Computed values

At the HSE06 ΔSCF on r²SCAN+rVV10 geometries level, a surface Zn atom (bonded to 3 O, and to N of the adsorbate; 1.0 Å below the adsorbate-free surface's top heavy atom) beside intact adsorbed SiMe2(NMe2)2 on OH-terminated amorphous InGaZnO<sub>4</sub> (6.9 OH nm⁻²) (surface concentration Γ = 0.86 nm⁻²) (remark: its lab check passed, but had no case like this; one small patch, and a learned potential made the glass; the surface is metastable, as it has a lower form; a bond of the surface opens) shows a Zn 2p3/2 chemical shift referenced to the substrate's own Zn 2p3/2 line of -0.04 eV.
According to PBEsol ΔSCF on r²SCAN+rVV10 geometries, a surface Zn atom (bonded to 4 O; 1.2 Å below the adsorbate-free surface's top heavy atom; one of 3 alike) beside the adsorbed product of the step O-H* + InMe3 → O-InMe2* + CH4 on (0001)-oriented wurtzite-phase ZnO, surface-hydroxylated to 5.6 bridging OH groups/nm² (surface concentration Γ = 0.92 nm⁻²) (remark: its lab check passed, but had no case like this; the slab has an unscreened polarization field; the slab's own field lowers the top's lines by roughly 0.2 eV against the substrate's; the product may have lower forms) has a Zn 2p3/2 chemical shift referenced to the substrate's own Zn 2p3/2 line of 0.50 eV.